DFT results

Crystal  Case  Functional  Remark  Forward barrier [eV]  Reverse barrier [eV]  Reaction energy (final less initial state) [eV]
trivalent Si center back-bonded to two Si atoms and one O atom near the interface of Si(001)/SiO2/HfO2  0.5 Å into the Si from interface 4, the lower (001) face of Si against SiO2, total charge 0, reaction: Si-H + HCl → Si-Cl + H2  r²SCAN+rVV10  one path at one site in one model; not checked against measurements  0.93  1.22  -0.29
SiO2 layer on Si0.75Ge0.25(001) strained to match silicon in-plane  Si dangling bond (backed by two Si and one Ge, a centre of the Pb family) near the interface, 0.9 Å into the Si0.75Ge0.25 from interface 1, total charge 0, reaction: Si-H + H′2 → Si-H′ + HH′  r2SCAN  one path at one site in one model; the same calculation in HSE06 missed its lab check  2.50  2.40  0.10